titanium zirconium carbide TiZr<sub>2</sub>C<sub>2</sub> in No. 71, biaxially strained by +2% in the (001) plane; PET-OMat-S (machine-learned potential); mean atomic volume: 15 Å^3/atom
intermetallic TiMo<sub>5</sub>NiPt in No. 25, in the unit cell of TiTa<sub>5</sub>NiPt; HSE06 hybrid DFT; near-Fermi-level density of states (DOS, window half-width ≈ 0.2 eV): 0.774 states/eV per atom
alpha-gallia in No. 167, biaxially strained by +1.2% in the (10-10) plane; HSE06 hybrid DFT (remark: doubtful); reciprocal of the direction-averaged inverse hole effective mass: 1.200 m0
thorium chromium germanide ThCr<sub>2</sub>Ge<sub>2</sub> in No. 139, at 7.5 GPa; r2SCAN meta-GGA; near-Fermi-level density of states (DOS, window half-width ≈ 0.2 eV): 0.394 states/eV per atom; maximum site-projected spin moment: 3.155 μB